Calculated properties

* RbSc5Te8 [C2/m]: r²SCAN+rVV10 electron density-of-states effective mass 1.9 m_0, electron effective density of states (Nc) at room temperature 6.3e+19 per cm³, energy offset of the second conduction band from the first 0.22 eV, hole effective mass mp* 0.33 m_0, valence-band density-of-states effective mass 0.42 m_0, effective DOS Nv (T = 300 K) 6.7e+18 per cm³
* Zr4NiSi [I422]: r2SCAN average atomic basin volume of zirconium from Bader analysis 18.3 Å^3, average atomic basin volume of nickel from Bader analysis 18.5 Å^3, average atomic basin volume of silicon from Bader analysis 21.8 Å^3
* ordered Sr1.25Ca0.75Si [Pm]: r2SCAN VB1–VB2 splitting 0.02 eV
* CrRh4Ge2 [R-3m]: r2SCAN maximum integrated spin magnetization within an atomic sphere 2.69 μB
* BaAl4S7 [Pmn21]: HSE06 computed energy band gap 4.16 eV
* Ni5PdCu6 [Immm]: r2SCAN number of electrons in occupied 3d states per Ni atom 8.9, centroid of the occupied Ni 3d PDOS (EF = 0) -1.48 eV, number of electrons in occupied 4d states per Pd atom 9.5, centroid of the occupied Pd 4d PDOS (EF = 0) -3.23 eV, number of electrons in occupied 3d states per Cu atom 9.7, centroid of the occupied Cu 3d PDOS (EF = 0) -2.89 eV
* Sc4Te3Se [Cmmm]: r2SCAN number of electrons in occupied 4p states per Se atom 4.7, centroid of the occupied Se 4p PDOS (EF = 0) -5.45 eV
* C10H10Br2Cl6N2Sn [P2_1/c], 119Sn Mössbauer spectrum: r²SCAN+rVV10 isomer shift (IS) at the Sn site relative to CaSnO3 or SnO2 0.67 mm/s, ΔEQ(Sn) -0.28 mm/s, Vzz at the Sn nucleus 3.32 ×10²¹ V/m², tin electric field gradient (EFG) asymmetry parameter 0.33